Simulation summary

| compound | symmetry | system | method | remark | effective mass of electrons [m₀] |
|---|---|---|---|---|---|
| SnSi4C5 | R3m | +4.5% shear strain between [1-100] and [0001] | LAK | - | 0.41 |
| W2Mo2S7Se | - | 2D sheet, +2% biaxial strain in its plane | GGA-PBE | - | 0.36 |
| SnGeSe2 | Pmc2_1 | +2% uniaxial strain along [100] | GGA-PBE | doubtful | 0.22 |
| Li2YInO4 | I-4m2 | - | r²SCAN | - | 0.41 |